DFT results

We ran transition-state theory with Eckart tunneling on PBE0-D3(BJ)//ωB97X-D3(BJ) on the homogeneous gas reaction in which HfH(CH$_{3}$O)$_{3}$ and AlH$_{3}$ swap ligands to yield HfH$_{2}$(CH$_{3}$O)$_{2}$ and AlH$_{2}$(CH$_{3}$O) (remark: not checked against measurements; in ωB97M-V at 300 °C it's limited by the products' separation, so only an upper bound; overstated, as the saddle lies below the reactants; the pair may be trapped as a complex) and found that its base-10 logarithm of the limiting high-pressure rate constant k$_{∞}$ in cm³ molecule⁻¹ s⁻¹ at 100 °C is -14.4, its base-10 logarithm of the limiting high-pressure rate constant k$_{∞}$ in cm³ molecule⁻¹ s⁻¹ at 200 °C is -12.8, its base-10 logarithm of the limiting high-pressure rate constant k$_{∞}$ in cm³ molecule⁻¹ s⁻¹ at 300 °C is -11.7 and its base-10 logarithm of the limiting high-pressure rate constant k$_{∞}$ in cm³ molecule⁻¹ s⁻¹ at 400 °C is -11.0.

When the splitting of the silicon–hydrogen bond of Si(OSiH$_{3}$)$_{2}$(SiH$_{3}$)–H (a cluster mimicking the native oxide film on silicon) by HF$_{2}$⁻ in water (3 further explicit waters, etchant at 1 mol/L, associative path) is calculated with B3LYP-D4/C-PCM (remark: this method missed its lab check), the ΔG(lower → upper point) at T = 25 °C using the barrier-determining pair from ωB97M-V is 77.7 kJ/mol.

When the carbon–carbon complex (C$_{S}$–C$_{S}$) in 2H-molybdenum disulfide [P6$_{3}$/mmc] (2H polytype, at the measured lattice, charge -2, D3h symmetry, atom: one of the defect's two C, with 1 C and 3 Mo as neighbours) is calculated with DFT (r2SCAN), the Einstein wavenumber ν̃_E in the stiffest direction with the remaining atoms held fixed is 677 1/cm, the Einstein-oscillator wavenumber ν̃_E for one atom vibrating along its second-stiffest axis in an otherwise rigid lattice is 675 1/cm and the ν̃_E (softest axis, all other atoms fixed) is 573 1/cm.

When the reaction Al(CH3)2(Cp)* → Al(CH3)2* + (Cp)* on Al-terminated NiAl(100) is calculated with harmonic transition-state theory on RPBE//rev-vdW-DF2 (remark: an adsorbate's ring lies on the surface, and has nearly left its metal; no saddle was found on the path), the lg(k$_{fwd}$/s⁻¹) at 200 °C is 13.0, the lg(k$_{fwd}$/s⁻¹) at 300 °C is 13.1 and the lg(k$_{fwd}$/s⁻¹) at 400 °C is 13.1.

We ran r2SCAN molecular dynamics on one impact of a neutral 25 eV Kr atom on F/Si(100) at a coverage of 13.5 atoms/nm² (starting from the clean p(2×2) buckled-dimer surface) (incident along the normal, on a line that passes 0.72 Å from F 1.0 Å above the top and 1.81 Å from Si 0.2 Å below the top, slab at 0 K, depths below the host's highest atom, negative above it) (remark: one trajectory, not a mean) and found that its depth of the projectile at t = 1.3 fs is -4.28 Å, its depth of the projectile at t = 9.8 fs is -3.63 Å, its depth of the projectile at t = 18.5 fs is -2.98 Å, its depth of the projectile at t = 27.7 fs is -2.34 Å, its depth of the projectile at t = 29.8 fs is -2.21 Å and its depth of the projectile at t = 40.2 fs is -1.70 Å.

When a single B adatom on clean NiSi(010) (Pnma setting with b as the shortest axis) is calculated with transition-state theory on rev-vdW-DF2 with r2SCAN+rVV10's prefactor (remark: the same calculation in r2SCAN+rVV10 missed its lab check on barriers; a lower route may have been missed; it lies within the top layers, so is no ordinary adatom; probably depends on the cell's size; the thin slab distorts; the surface is metastable, as it has a lower form; the prefactor is assumed, and may be tenfold off), the jump rate per path in the next-easiest direction after the easiest at 25 °C is 3.1e-07 s⁻¹, the jump rate per path in the next-easiest direction after the easiest at 100 °C is 0.0026 s⁻¹, the jump rate per path in the next-easiest direction after the easiest at 250 °C is 80 s⁻¹ and the jump rate per path in the next-easiest direction after the easiest at 400 °C is 25000 s⁻¹.

We ran r2SCAN+rVV10 on a shorted MIM capacitor with a wurtzite Al$_{0.67}$Sc$_{0.33}$N(0001) dielectric and Pt(111) electrodes (8 cation planes thick, ordered alloy with zigzag chains of the rarer cation, fcc Pt strained to fit the film, abrupt single-domain model, with Ti in place of the metal of the electrode's first plane at its top interface, polarized away from the top interface, at the interface that the polarization points toward) (remark: not checked against measurements; an electrode reconstructed) and found that its film–electrode spacing, measured from the outermost cations to the first electrode plane is 2.40 Å, its interface-plane rumpling on the electrode side is 0.09 Å, its net Bader charge on the half of the electrode adjacent to the interface is -5.89 e/nm², its average Bader charge of the film's outermost N atoms is -2.18 e and its maximum height of the film's N atoms above its outermost cation plane is -0.51 Å.

We ran rev-vdW-DF2//r2SCAN+rVV10 on the reaction O-AlMeCl* + OH → O-AlMe(OH)* + Cl (ligand's substitution by a radical; following O-H* + AlMe2Cl → O-AlMeCl* + CH4; the grafted Al is bonded to one O and one OH of the surface) on α-cristobalite SiO2(101) with 4.9 single silanols per nm² (1.63 nm² cell) (remark: not checked against measurements; no saddle was found) and found that its overall kinetic barrier for reaction and desorption (largest cumulative climb between any state and a later one) is 0.58 eV.

When the aqueous reaction HF + Zn(OH)(SeH)(H2O)2 → ZnF(OH)(H2O)2 + SeH2 (undissociated molecules at 1 mol/L in pure water, no explicit solvent) is calculated with PBE0-D3(BJ)/SMD//B3LYP-D4 (remark: checked against only a few measurements; the continuum hydrates HF too weakly), the free energy of reaction ΔG$_{r}$ (T = 25 °C) is 18.1 kJ/mol.

When the 13 O atoms (those within 4 Å of the defect) at interstitial H (charge -1; as H on metal; nearest metals Zn at 1.7 Å, Ga at 1.7 Å, Zn at 2.5 Å, Ga at 2.9 Å and Ga at 3.1 Å) in amorphous ternary oxide containing gallium and zinc in a mole ratio of 5 to 1 is calculated with DFT (r2SCAN) (remark: not checked against measurements; a learned potential made the glass; usually not the lowest form at this charge; without the cell's charged background, about 0.2 eV higher per unit of positive charge), the mean initial-state O 1s core-level shift (CLS) in binding energy vs. the same atoms without the defect is -0.18 eV.

We ran PBEsol on HSE06 geometries on Ca on Hf's site next to a vacancy of O in monoclinic HfO2 [P21/c] (charge +1, spin 1/2, on the O site with 3 Hf at a mean 2.08 Å, about C1 symmetry, nucleus: O with 3 Hf at 2.02 to 2.15 Å, 2.93 Å from the atom with the most spin) (remark: this charge is never the stable one) and found that its isotropic hyperfine interaction with the oxygen-17 nucleus is -2.15 MHz, its anisotropic ¹⁷O hyperfine coupling constant b (A∥ = a + 2b) is -6.63 MHz, its C$_{Q}$(¹⁷O) is -0.89 MHz and its atomic spin population (Voronoi partitioning) is 0.041 electrons.

When the second transition state in the aqueous cleavage of the B-O bond of B(OH)2-OSi(OH)3 (a cluster model of borosilicate glass) by OH⁻ (4 further explicit waters, etchant at 1 mol/L, associative path; at this point: B-O breaks) is calculated with ωB97M-V/SMD//B3LYP-D4, the B-O Wiberg bond order (bond to the leaving group) is 0.27, the IAO atomic charge at the B centre is 0.90 e and the net atomic charge of the leaving O from IAO population analysis is -1.00 e.

When an O atom (neighbours Zn at 1.90 Å (which has 4 O), Zn at 1.92 Å (4 O), Zn at 2.00 Å (3 O), Zn at 2.00 Å (4 O); 2.61 Å from the defect) at an O vacancy (charge 0; the missing O was bonded to 4 Zn; nearest metals Zn at 1.6 Å, Zn at 1.7 Å, Zn at 1.8 Å, Zn at 2.5 Å and In at 3.0 Å) in amorphous ternary oxide containing indium and zinc in a mole ratio of 1 to 5 is calculated with r2SCAN ΔSCF (remark: not checked against measurements; a learned potential made the glass; it may ionize in a larger cell), the core-electron binding energy shift ΔCEBE of O 1s from the O mean in the defect-free film is 0.16 eV.

We ran RPBE//rev-vdW-DF2 on the elementary step AlH$_{2}$Cl* → AlH$_{2}$* + Cl* on D0₂₃-type ZrAl$_{3}$(110) with Al termination and found that its activation energy from the adsorbed reactant is 0.39 eV and its transition-state energy relative to the gas-phase reactant is -1.31 eV.

When the F-43m phase of BP with Te-for-P substitution at 3.12% of the P positions (doping level 1.3×10²¹ cm⁻³) (periodic array of neutral dopants, at the undoped r2SCAN lattice, no spin-orbit coupling) is calculated with HSE06 on r2SCAN geometries (remark: not checked against measurements), the Fermi level relative to the conduction band minimum of the undoped host at the same electron concentration with a jellium background is 0.312 eV.

We ran DFT (LDA) on NaCl-type Al$_{0.75}$Sc$_{0.25}$N with 8.33% Mg and 8.33% Hf substitution on the cation sublattice (stress-free, one quasi-random Al28Sc12Hf4Mg4N48 cell) (remark: not checked against measurements) and found that its lattice constant a is 4.208 Å.

We ran PBEsol on HSE06 geometries on a silver dopant on a silicon site in β-silicon nitride [P6$_{3}$/m] (charge -1, spin 1, about Cs symmetry, nucleus: Si with 4 N at 1.67 to 1.74 Å, 3.2 Å from the atom with the most spin) and found that its atomic spin population (Voronoi partitioning) is 0.005 electrons.

When the etch reaction SrF2(s) + CF3COOH(g) → SrF(CF3COO)(g) + HF(g) of SrF$_{2}$ (bulk) [Fm-3m] is calculated with RPBE//r2SCAN+rVV10 (remark: only r2SCAN+rVV10 has a lab check's verdict), the net reaction energy per atom removed is 2.84 eV.

When the gas-phase dissociative electron attachment e⁻ + Mg(iPr)2 → Mg(iPr)⁻ + iPr is calculated with ωB97M-V//ωB97X-D3(BJ) (remark: not checked against measurements), the thermodynamic energy threshold E$_{thr}$ at 0 K is 1.20 eV.

When monoclinic (P21/c) HfO2 with Al on 6.25% of the cation sites and H on 3.12% of the anion sites (stress-free, one quasi-random Hf30Al2O62H2 cell) is calculated with DFT-PBEsol, the mean static k value at fixed strain is 17.9, the lowest principal static κ at fixed strain is 14.9, the median principal value of the static relative permittivity tensor, constant strain is 18.3 and the largest principal static relative permittivity ε^S is 20.4.

We ran PBEsol on r2SCAN geometries on V migration by the vacancy mechanism in IrSi [Pnma] (on Ir's site, paired with a vacancy of Ir, axes b < a < c, rich limits set by the pure elements or spontaneous vacancies, ignoring other compounds) (remark: the same calculation in r2SCAN missed its lab check; an upper bound; diffusion in real samples may be far faster) and found that its diffusion activation energy at the equilibrium vacancy concentration under Ir-rich conditions is 4.81 eV and its diffusion activation energy at the equilibrium vacancy concentration under Si-rich conditions is 3.35 eV.

When the reaction SiH2Cl2* → SiHCl2* + H* on Si-terminated Mo3Si(110) precovered with 5.9 I per nm² (1.35 nm² cell) is calculated with harmonic transition-state theory on optB88-vdW//rev-vdW-DF2 (remark: the same calculation in rev-vdW-DF2 missed its lab check on clean surfaces' barriers; any barrier to entering the layer is left out), the log10 of the unblocked reaction probability per gas-surface encounter at 300 °C (no blocking by the layer) is -11.1.

We ran r2SCAN+rVV10 on one Ne atom in amorphous phase of Al$_{3}$O$_{3}$N (at one cell's lowest site, centred 2.18 Å from the nearest atom of the undisturbed glass, closest contact Ne to Al 2.27 Å, at rest) (remark: a learned potential made the glass) and found that its highest harmonic frequency of the guest (host atoms fixed) is 280 1/cm, its harmonic wavenumber ν̃ of the 2nd highest guest mode in a rigid glass matrix is 220 1/cm and its harmonic wavenumber ν̃ of the 3rd highest guest mode in a rigid glass matrix is 140 1/cm.

We ran RPBE//r2SCAN+rVV10 on the reaction N2H4 → NH2* + NH2* (dissociative adsorption) on clean (111) surface of Pd (1.05 nm² cell) (remark: r2SCAN+rVV10 missed its lab check on barriers; its electronic state is in doubt) and found that its barrier height referenced to the adsorbed state is 1.02 eV, its transition-state energy relative to the separated reactants is 0.52 eV and its activation energy of the reverse reaction is 1.42 eV.